- SnHfO<sub>4</sub> (#113): DFT-PBE volume 12.7 Å³/atom
- CsGaSeTe (Fmmm): DFT-PBEsol hole mass (harmonic mean over directions) 0.461 m_e
- CoNiAl<sub>2</sub> (#6): PET-OMat-S (machine-learned potential) bulk modulus 164 GPa
- TiC (#186): DFT-PBEsol density 4.576 g/cm³, mean distance to the nearest neighbour 2.025 Å, lattice constant a 3.125 Å, lattice constant c 15.41 Å, mean distance from the Ti site to its 4 nearest neighbours 2.092 Å [experiment: TiC (face-centred cubic, Fm-3m): density 4.93 g/cm³ (298 K)]
- CsB2C6 (Amm2), +1.6% uniaxial strain along [010]: DFT-PBE lattice constant a 6.104 Å, lattice constant b 5.182 Å, lattice constant c 9.006 Å, density 2.642 g/cm³, mean distance to the nearest neighbour 1.667 Å, shortest distance from C to its first shell of neighbours 1.421 Å
- RhCuAl4 (I422): DFT-PBEsol lattice constant a 5.998 Å, lattice constant c 4.991 Å, density 5.075 g/cm³, mean distance to the nearest neighbour 2.543 Å, shortest distance from Al to its first shell of neighbours 2.567 Å, longest distance from Al to its first shell of neighbours 3.175 Å
- α-GeSe (#62): DFT-r2SCAN electron effective mass 0.28 m_e
- VSiC<sub>2</sub> (#156), spins alternating (10-10) planes: DFT-PBE density of states within about 0.4 eV of the Fermi level 0.559 states/eV per atom, largest spin moment on one atom 0.000 μB, energy relative to the ferromagnetic start 9.68 meV per V atom
- B<sub>2</sub>NAs (#160): GFN1-xTB (tight binding) volume 9.7 Å³/atom
- NiPt (#187), +1.2% uniaxial strain along [0001]: DFT-r2SCAN volume 13.4 Å³/atom
- LaOBiS<sub>2</sub> (#129), +1.5% uniaxial strain along [110], other dimensions held: PBE+D3(BJ) (remark: doubtful) hole mass (harmonic mean over directions) 1.746 m_e
- MgCdSe2 (P3m1), -0.75% biaxial strain in the (11-20) plane: DFT-PBE calculated smallest direct gap 1.312 eV
- half-Heusler HfCoBi: DFT-PBEsol lowest optical phonon at the zone centre (negative if imaginary) 151.8 cm⁻¹
- beta-NiZn (#221): DFT-PBE density of states within about 0.2 eV of the Fermi level 0.604 states/eV per atom, mean Fermi velocity 4.396 10⁵ m/s, elastic constant C11 137.0 GPa, elastic constant C12 150.7 GPa, elastic constant C44 104.5 GPa
- Sn<sub>5</sub>S<sub>3</sub>Se<sub>7</sub> (#8), +2.4% biaxial strain in the (010) plane: PBE+D3(BJ) longest distance from Sn to its first shell of neighbours 2.764 Å, strain normal to the (010) plane -0.837 %
- O3-NaScO<sub>2</sub>: PBE+U calculated band gap 3.99 eV
- Ti<sub>2</sub>IrRuSi<sub>4</sub> (#6): DFT-PBEsol mean distance from the Ru site to its 7 nearest neighbours 2.545 Å
- SnSi<sub>5</sub>C<sub>6</sub> (#156), at 3 GPa: PET-OMat-S (machine-learned potential) lowest optical phonon at the zone centre (negative if imaginary) 87.64 cm⁻¹
- HfWTe8 (P422): RPBE density of states within about 0.2 eV of the Fermi level 0.338 states/eV per atom
- MgZnCl<sub>4</sub>, two-dimensional structure: DFT-HSE06 calculated smallest direct gap 6.360 eV
- InS, two-dimensional structure: PET-OMAD-S (machine-learned potential) mean in-plane Young's modulus of the sheet 50.48 N/m
- CuGaS2 (R3m): revPBE+D3(BJ) energy relative to the I-42d structure 134.5 meV/atom
- HfTaC<sub>2</sub> (#123): PET-OMAD-S (machine-learned potential) volume 11.5 Å³/atom
- Ga<sub>2</sub>SiO<sub>5</sub> (#62), -1% biaxial strain in the (010) plane: MACE-MPA-0 (machine-learned potential) volume 11.5 Å³/atom